First-principles data

PBEsol+D3(BJ) gives CaAlSnH (P3m1) a ΔE_f of -0.4 eV atom⁻¹.

DFT (PBEsol) predicts that ordered W₀.₃₇₅Mo₀.₆₂₅ (Im-3m) (remark: without LO-TO splitting) has a highest optical phonon frequency at Γ of 271 cm^-1.

hybrid DFT (HSE06) predicts that Ta₂NbAsP₂ (Amm2) has a K_0 of 205 GPa.

hybrid DFT (HSE06) gives InAl6P6As (R3m) a calculated energy gap of 1.8 eV.

PET-MAD-S 1.6 (machine-learned potential) predicts that PbCaF₄ (I4₁/amd) has a lowest zone-centre optic mode frequency (negative when imaginary) of 81.52 cm^-1.

DFT (PBEsol) predicts that Au₂InGaSe₄ (I-42m) (remark: without LO-TO splitting) has a highest optical phonon frequency at Γ of 231 cm^-1.

hybrid DFT (HSE06) gives SrCaSn₃O₈ (Cm) a ΔE_f of -2.1 eV atom⁻¹.

DFT (PBEsol) gives TiCu₃ (Pm-3m) a lowest zone-centre optic mode frequency (negative when imaginary) of 137.5 cm^-1.

DFT (PBEsol) gives Ru7Ir (Fmm2) a density of states N(E) averaged over approximately E_F ± 0.2 eV of 0.766 states/eV per atom, an arithmetic mean of the Voigt and Reuss shear moduli of 218.3 GPa, a Young's modulus E in the Hill approximation of 543.5 GPa, a ν_H of 0.245, a longitudinal wave speed c_L in a polycrystal of 6.809 km s⁻¹ and a polycrystalline transverse sound velocity of 3.958 km s⁻¹.

DFT (LDA) gives PtAg₂In (I-4m2) (remark: doubtful: it relaxed to a cell whose proportions differ from the given one's by over 8%) a density of states N(E) averaged over approximately E_F ± 0.2 eV of 0.348 states/eV per atom and a Fermi-surface average of v_F of 9.708 10⁵ m/s.

DFT (r2SCAN) predicts that ScAsO₄ (P2₁/c) has a V/N of 10 Å^3/atom.

DFT (PBEsol) gives CaBiO2Cl (Cmcm) (remark: without LO-TO splitting) a highest optical phonon frequency at Γ of 567 cm^-1.

DFT (r2SCAN) gives Ga₂In₂BN₅ (Imm2) a lowest zone-centre optic mode frequency (negative when imaginary) of -322.8 cm^-1.

PET-MAD-S 1.6 (machine-learned potential) gives RaCaSe₂ (R-3m) (fixed RaPbSe₂ cell) (remark: without LO-TO splitting) a highest optical phonon frequency at Γ of 202 cm^-1.

DFT (r2SCAN) gives Hg3SSe2 (P3m1) (-1.6% uniaxial strain along [11-20]) a calculated energy gap of 0.0 eV.

DFT (PBEsol) predicts that argutite (GeO₂) (strained +1.5% in shear between [001] and [100]) has a lowest zone-centre optic mode frequency (negative when imaginary) of 147.5 cm^-1.